First-principles data

r2SCAN run on zirconium tantalum nitride Zr4TaN4 (I4/m, No. 87) finished: elongation of the equilibrium shape = 1, flatness of the equilibrium shape = 1.02, share of the equilibrium shape on its main form of face = 62.8 %, mean surface energy of the equilibrium shape = 1.75 J/m², formation energy of a 5 nm particle = -1.458 eV per atom, sphericity of the equilibrium shape = 0.82
r²SCAN+rVV10 run on InAsTe3 (R3m, No. 160) finished: elongation of the equilibrium shape = 1
r2SCAN run on zinc hexafluorotitanate (R-3, No. 148) finished: elongation of the equilibrium shape = 1, flatness of the equilibrium shape = 1.01, share of the equilibrium shape on its main form of face = 88 %, mean surface energy of the equilibrium shape = 0.36 J/m², formation energy of a 5 nm particle = -3.244 eV per atom, sphericity of the equilibrium shape = 0.852
r²SCAN+rVV10 run on La10Bi3Te3 (P-62m) finished: elongation of the equilibrium shape = 1.01, flatness of the equilibrium shape = 1, share of the equilibrium shape on its main form of face = 45 %, mean surface energy of the equilibrium shape = 0.91 J/m², formation energy of a 5 nm particle = -0.944 eV per atom, sphericity of the equilibrium shape = 0.95
r2SCAN run on intermetallic LiNi3Ga (Pnma, No. 62) finished: elongation of the equilibrium shape = 1.07, flatness of the equilibrium shape = 1.04, mean surface energy of the equilibrium shape = 1.57 J/m², formation energy of a 5 nm particle = -0.051 eV per atom, sphericity of the equilibrium shape = 0.96
r²SCAN+rVV10 run on nickel telluride Ni3Te2 (P21/m, No. 11) finished: elongation of the equilibrium shape = 1.15, flatness of the equilibrium shape = 1.524, share of the equilibrium shape on its main form of face = 44 %, mean surface energy of the equilibrium shape = 0.68 J/m², formation energy of a 5 nm particle = -0.055 eV per atom, sphericity of the equilibrium shape = 0.83
r2SCAN run on BaGd2O4 (Pnma) finished: elongation of the equilibrium shape = 1.103, flatness of the equilibrium shape = 1.09, share of the equilibrium shape on its main form of face = 23 %, mean surface energy of the equilibrium shape = 1.01 J/m², formation energy of a 5 nm particle = -3.348 eV per atom, sphericity of the equilibrium shape = 0.93
r2SCAN run on intermetallic YZnGa (P63/mmc, No. 194) finished: elongation of the equilibrium shape = 1, flatness of the equilibrium shape = 1.27, mean surface energy of the equilibrium shape = 1.18 J/m², formation energy of a 5 nm particle = -0.456 eV per atom, sphericity of the equilibrium shape = 0.90
r²SCAN+rVV10 run on Y8Ge3Te4Se (R-3m, No. 166) finished: elongation of the equilibrium shape = 1.01, flatness of the equilibrium shape = 1, share of the equilibrium shape on its main form of face = 99 %, mean surface energy of the equilibrium shape = 0.80 J/m², formation energy of a 5 nm particle = -1.369 eV per atom, sphericity of the equilibrium shape = 0.81
r²SCAN+rVV10 run on Sc5Sb4Se (Immm, No. 71) finished: elongation of the equilibrium shape = 1.01, flatness of the equilibrium shape = 1.004, mean surface energy of the equilibrium shape = 0.69 J/m², formation energy of a 5 nm particle = -1.119 eV per atom, sphericity of the equilibrium shape = 0.81
r²SCAN+rVV10 run on ordered Hg0.5Cd0.5Te0.5S0.5 (R3m, No. 160) finished: elongation of the equilibrium shape = 1.11, flatness of the equilibrium shape = 1, share of the equilibrium shape on its main form of face = 54 %, mean surface energy of the equilibrium shape = 0.29 J/m², formation energy of a 5 nm particle = -0.316 eV per atom, sphericity of the equilibrium shape = 0.90
r²SCAN+rVV10 run on thallium erbium telluride TlErTe2 (R-3m, No. 166) finished: elongation of the equilibrium shape = 1, flatness of the equilibrium shape = 1.49, mean surface energy of the equilibrium shape = 0.42 J/m², formation energy of a 5 nm particle = -1.096 eV per atom, sphericity of the equilibrium shape = 0.865